According to LAK ΔSCF on r2SCAN geometries, an O atom (neighbours Ga at 1.93 Å (which has 5 O), In at 2.09 Å (5 O), In at 2.11 Å (6 O), In at 2.16 Å (6 O); 3.86 Å from the defect) at interstitial H (charge -1; as H on metal; nearest metals In at 1.9 Å, Zn at 1.9 Å, In at 2.3 Å, Ga at 3.1 Å and In at 3.3 Å) in a-InGaZnO4 at a low density of 4.75 g/cm³ (remark: not checked against measurements; a learned potential made the glass; usually not the lowest form at this charge; includes a lasting rearrangement of the glass; without the cell's charged background, about 0.2 eV higher per unit of positive charge) has a ΔBE(O 1s) relative to the O mean in the defect-free film of -0.74 eV.
According to transition-state theory on optB88-vdW//r2SCAN+rVV10, the reaction [C4H11O3P]* + Ru(tmm)(CO)3 → [C4H11O3P]Ru(tmm)(CO)2* + CO (Ru(tmm)(CO)3 = tricarbonyl(trimethylenemethane)ruthenium) at a full inhibitor layer of butylphosphonic acid (bound by BuPO3H2 + OH* → PC4H10O3* + H2O; 3.3 per nm²) on amorphous HfO2 with 6.7 OH per nm² (1.19 nm² cell, gas at 10 Pa) (remark: not checked against measurements; one patch of a glass that a learned potential made; with estimated vibrations) has a log10 of the net rate per site in s⁻¹ at 150 °C, for this reaction in the absence of competing ones of -19.0, a log10 of the net rate per site in s⁻¹ at 250 °C, for this reaction in the absence of competing ones of -15.4 and a log10 of the net rate per site in s⁻¹ at 350 °C, for this reaction in the absence of competing ones of -13.0.
At the r2SCAN+rVV10 level, the reaction Si-H* + aniline → Si-NHPh* + H2 on hydrogen-terminated 4H-SiC(0001) surface with one H bonded to each topmost Si (slab cell with a surface area of 0.98 nm²) (remark: on the hexagonally stacked one of this polytype's two terraces) shows a newly formed N-Si bond length in the product of 1.74 Å.
According to r²SCAN, interstitial H in aluminum nitride (AlN) (charge +1, C3v symmetry, local vibrational mode: the only one, mainly a stretch of N-H) has a harmonic frequency ω of 3564 cm⁻¹, a harmonic frequency with the defect's H replaced by D of 2592 cm⁻¹ and a harmonic LVM frequency for ¹⁵N instead of ¹⁴N at one nitrogen located 1.01 Å from the defect hydrogen of 3558 cm⁻¹.
At the PBE0-D3(BJ) level, the gas-phase reaction Al(C2H5)2(EtCp) → AlH(C2H5)(EtCp) + C2H4 shows a magnitude of the imaginary vibrational wavenumber at the saddle point of 603 cm⁻¹, a C-H bond length in the transition state (breaking bond) of 1.75 Å, an Al-C bond length in the transition state (breaking bond) of 2.181 Å and a dTS(Al-H), forming bond of 1.676 Å.
At the rev-vdW-DF2 level, the reaction step Ta(NH2)Cl4(ad) → Ta(HCl)(NH)Cl3(ad) over ε-TaN(10-11) with nitrogen termination (remark: this method puts whole depositions too far uphill; a bond is so stretched that an adsorbate may be little more than its pieces) shows a reaction energy at infinite separation of the adsorbed species of 1.36 eV.
According to PBEsol, the manganese impurity atom on the (111) facet of copper (Cu) [No. 225] (unreconstructed (557) slab with close-packed, square-faceted steps and 12.4 Å terraces, Mn embedded in the outermost layer on step-foot Cu sites at 7.6 Å intervals along the step) has a vertical distance above the unrelaxed step edge of -1.93 Å, a lateral offset from the unrelaxed step edge toward the lower terrace of 1.52 Å and a minimum Mn-Cu distance of 2.53 Å.
At the r2SCAN molecular dynamics level, a PKA on the As sublattice of gallium arsenide (GaAs) [No. 216] (coordination 4 Ga, 144-atom box, 0 K, recoil angle ≈3° to [110] and 33° to a PKA-to-neighbor bond vector, impact parameter b = 0.2 Å for As 4.0 Å ahead) shows a peak kinetic energy of the most energetic secondary recoil for a primary recoil of 6.91 eV of 2.1 eV, a peak kinetic energy of the most energetic secondary recoil for a primary recoil of 8.29 eV of 2.4 eV, a peak kinetic energy of the most energetic secondary recoil for a primary recoil of 9.95 eV of 2.8 eV, a peak kinetic energy of the most energetic secondary recoil for a primary recoil of 11.9 eV of 3.3 eV, a peak kinetic energy of the most energetic secondary recoil for a primary recoil of 14.3 eV of 3.8 eV and a peak kinetic energy of the most energetic secondary recoil for a primary recoil of 17.2 eV of 4.4 eV.